Calculated properties

- monoclinic HfS$_3$TeZr (P2/m, no. 10), substitutional Nb on the Hf site (NbHf) (4-fold site), 1 in 4: r2SCAN+D3(BJ) lattice parameter a 6.375 angstrom, unit cell dimension b 3.679 angstrom, lattice constant c 12.61 angstrom, doped-site bond distance d$_{avg}$, averaged over the 4 nearest neighbours 2.506 angstrom, per-atom volume change ΔV/V$_0$ -1.765 %
- tetragonal HfO$_6$Pb$_2$Ru (I4/m, no. 87): DFT-r2SCAN lattice parameter a 5.673 angstrom, lattice constant c 8.134 angstrom
- cubic plutonium dioxide (Fm$\bar{3}$m, no. 225), substitutional P on the O site (PO), 12.5% P: DFT-PBEsol lattice parameter a 5.445 angstrom, doped-site bond distance d$_{avg}$, averaged over the 4 nearest neighbours 2.464 angstrom, per-atom volume change ΔV/V$_0$ 7.506 %
- orthorhombic BaGePd$_3$ (Imma, no. 74), substitutional Ga on the Ge site (GaGe), 1 in 6: DFT-r2SCAN lattice parameter a 5.756 angstrom, unit cell dimension b 9.352 angstrom, lattice constant c 8.099 angstrom, doped-site bond distance d$_{avg}$, averaged over the 6 nearest neighbours 2.532 angstrom, per-atom volume change ΔV/V$_0$ 0.034 %
- Ti3Pt (Pm-3n), Bi substituting for Ti, 1 in 24: DFT-r2SCAN lattice parameter a 5.053 angstrom, doped-site bond distance d$_{avg}$, averaged over the 14 nearest neighbours 3.011 angstrom, per-atom volume change ΔV/V$_0$ 1.820 %
- BaMg2AsBi (Cm): DFT-HSE06 lattice parameter a 8.098 angstrom, unit cell dimension b 4.680 angstrom, lattice constant c 8.012 angstrom, D$_{calc}$ 5.139 g/cc, mean distance to the closest neighbouring atom 2.895 angstrom, mean separation ⟨d⟩ between arsenic and its 4 closest neighbors 2.781 angstrom
- quadruple perovskite CeMn4Cu3O12: DFT-PBEsol lattice parameter a 7.210 angstrom
- Nb2WReSe8 (Pmm2): r2SCAN+D3(BJ) lattice parameter a 3.403 angstrom, unit cell dimension b 12.75 angstrom, lattice constant c 5.838 angstrom
- FeAg2CuO4 (P2/m): DFT-r2SCAN (remark: doubtful) lattice parameter a 5.401 angstrom, unit cell dimension b 2.876 angstrom, lattice constant c 6.452 angstrom
- monoclinic O$_8$Sn$_3$Sr$_2$ (C2/m, no. 12): DFT-HSE06 lattice parameter a 11.91 angstrom, unit cell dimension b 6.420 angstrom, lattice constant c 5.397 angstrom, D$_{calc}$ 5.658 g/cc, mean distance to the closest neighbouring atom 2.116 angstrom, lattice angle β of the conventional cell 110.4 degrees
- monoclinic ordered Zr$_{0.5}$Ti$_{0.5}$Se$_2$ (P2/m, no. 10), substitutional Bi on the Se site (BiSe) (next to 2 Ti and 1 Zr), 12.5% Bi: r2SCAN+D3(BJ) lattice parameter a 6.236 angstrom, unit cell dimension b 3.669 angstrom, lattice constant c 6.330 angstrom, doped-site bond distance d$_{avg}$, averaged over the 3 nearest neighbours 2.960 angstrom, per-atom volume change ΔV/V$_0$ 1.946 %
- monoclinic ordered Sr$_{0.5}$Ca$_{0.5}$N$_2$ (C2, no. 5), substitutional Lu on the Sr site (LuSr), 1 in 4: DFT-PBEsol lattice parameter a 6.348 angstrom, unit cell dimension b 3.960 angstrom, lattice constant c 6.479 angstrom, doped-site bond distance d$_{avg}$, averaged over the 10 nearest neighbours 2.527 angstrom, per-atom volume change ΔV/V$_0$ -3.312 %
- hexagonal Co$_3$Ge$_2$Si (P6/mmm, no. 191): DFT-r2SCAN lattice parameter a 4.851 angstrom, lattice constant c 3.856 angstrom, D$_{calc}$ 7.398 g/cc, mean distance to the closest neighbouring atom 2.390 angstrom, mean separation ⟨d⟩ between silicon and its 6 closest neighbors 2.426 angstrom
- trigonal mercury polonide (P3$_1$21, no. 152), substitutional Cd on the Hg site (CdHg), 16.7% Cd: DFT-HSE06 lattice parameter a 4.764 angstrom, lattice constant c 10.53 angstrom, doped-site bond distance d$_{avg}$, averaged over the 4 nearest neighbours 2.969 angstrom, per-atom volume change ΔV/V$_0$ 0.659 %
- hexagonal AgAl$_2$PtTi$_2$ (P$\bar{6}$m2, no. 187): DFT-r2SCAN lattice parameter a 4.438 angstrom, lattice constant c 5.547 angstrom, D$_{calc}$ 7.946 g/cc, mean distance to the closest neighbouring atom 2.610 angstrom, minimum distance between any two atoms 2.562 angstrom
- Ag$_2$CdP$_2$S$_6$, sheet: DFT-HSE06 lattice parameter a 6.431 angstrom, height difference Δz between the highest and lowest atoms 3.522 angstrom
- Y2Pd2In (P4/mbm), Ni substituting for Pd, 1 in 12: DFT-r2SCAN lattice parameter a 7.716 angstrom, lattice constant c 3.662 angstrom, doped-site bond distance d$_{avg}$, averaged over the 9 nearest neighbours 2.888 angstrom, per-atom volume change ΔV/V$_0$ -0.799 %
- trigonal Ba$_3$O$_9$Ru$_2$Zn (P$\bar{3}$m1, no. 164): DFT-r2SCAN lattice parameter a 5.679 angstrom, lattice constant c 6.961 angstrom, D$_{calc}$ 7.033 g/cc, mean distance to the closest neighbouring atom 2.132 angstrom, mean separation ⟨d⟩ between ruthenium and its 6 closest neighbors 1.961 angstrom
- trigonal Mg$_4$S$_5$Se$_3$Zn$_4$ (P3m1, no. 156): DFT-r2SCAN lattice parameter a 3.976 angstrom, lattice constant c 26.09 angstrom
- Heusler TiCo2Al (Fm-3m), Si substituting for Al, 1 in 8: DFT-r2SCAN lattice parameter a 5.789 angstrom, doped-site bond distance d$_{avg}$, averaged over the 8 nearest neighbours 2.470 angstrom, per-atom volume change ΔV/V$_0$ -0.527 %
- hexagonal AlGaMg$_4$Pd$_2$ (P$\bar{6}$m2, no. 187): DFT-r2SCAN lattice parameter a 4.387 angstrom, lattice constant c 8.628 angstrom
- tetragonal uranium nitride chloride (P4/nmm, no. 129): DFT-PBEsol lattice parameter a 3.815 angstrom, lattice constant c 6.969 angstrom [measured: a = 3.979, c = 6.811 Å (PbFCl type)]
- BaAgSeF (P4/nmm), Rb substituting for Ba, 1 in 8: DFT-r2SCAN lattice parameter a 4.361 angstrom, lattice constant c 9.560 angstrom, doped-site bond distance d$_{avg}$, averaged over the 4 nearest neighbours 2.794 angstrom, per-atom volume change ΔV/V$_0$ 1.131 %
- TiMoS2Te2 (P-6m2), Sb substituting for Mo, 1 in 4: r2SCAN+rVV10 lattice parameter a 3.506 angstrom, lattice constant c 13.12 angstrom, doped-site bond distance d$_{avg}$, averaged over the 6 nearest neighbours 2.648 angstrom, per-atom volume change ΔV/V$_0$ 5.369 %